Computed values

Calculations on FrFe(SO4)2 (P-3) with r2SCAN+U yield a hole effective mass m_h* in the (001) plane of 14 mₑ and a hole effective mass along c of 7.0 mₑ.

With r2SCAN, we obtain for SrTi(PO4)2 (C2/m) an effective mass of holes in the b direction of 1.6 mₑ and an effective mass of holes in a direction inclined at 18° to [10−1] of 2.1 mₑ.

With r2SCAN, we obtain for CaY2SnO6 (R3) a hole effective mass m_h* in the (001) plane of 5.2 mₑ and a hole effective mass along c of 5.2 mₑ.

Calculations on Rb2B10O14(OH)4·H2O (P-1) with r2SCAN yield an effective mass of holes in a direction inclined at 19° to [110] of 8.6 mₑ, an effective mass of holes in a direction inclined at 15° to [1−10] of 14 mₑ and a hole effective mass at 18° from the c* axis of 23 mₑ.

Calculations on Rb2CuVSe4 (Fddd) with r2SCAN+rVV10 yield a hole eff. mass (a direction) of 0.77 mₑ, an effective mass of holes in the b direction of 2.9 mₑ and a hole effective mass along c of 21 mₑ.

Calculations on C12H24CdCl6N4O2 (P-1) with r2SCAN+rVV10 yield an effective mass of holes at 16° to the a-axis of 9.9 mₑ, an effective mass of holes in a direction inclined at 23° to [1−10] of 29 mₑ and a hole effective mass at 15° from the c* axis of 42 mₑ.

Calculations on Na2RaP2 (I4/mmm) with r2SCAN+rVV10 yield a hole effective mass m_h* in the (001) plane of 0.47 mₑ and a hole effective mass along c of 2.0 mₑ.

With r2SCAN, we obtain for Cs2TlBiO4 (I-4) a hole effective mass m_h* in the (001) plane of 1.8 mₑ and a hole effective mass along c of 0.65 mₑ.